Calculated properties

Formula, Symmetry, Functional, Remark, Formation energy [eV/atom]
WZn, P21/m, optB88-vdW, doubtful: it includes the strain energy of another functional's geometry, 0.2
In₅AlNP₅, No. 8, r²SCAN, -, -0.3
In₄Si₃GeO₁₄, No. 6, r2SCAN+rVV10, -, -2.3
Pb₂Zn₂S₃Se, No. 156, PET-OMat-S (machine-learned potential), -, -0.5
Y₃Zn₂CdIn₆, No. 12, TM, doubtful: it includes the strain energy of another functional's geometry, -0.4
Al₄AsSbBi₂, No. 10, LDA, -, 0.0
FeCo2Zn, Fm-3m, PET-OMat-S (machine-learned potential), -, -0.1
W₂MoPd, No. 123, HSE06, -, 0.3
BaCu2Al, P63/mmc, PBEsol, -, -0.2
Ba₄O₃, No. 215, MACE-MPA-0+D3(BJ) (machine-learned potential), -, -2.2
CaCo₂SiGa, No. 107, LDA, doubtful: it includes the strain energy of another functional's geometry, -0.5
PtSSe, No. 12, rVV10, -, -0.4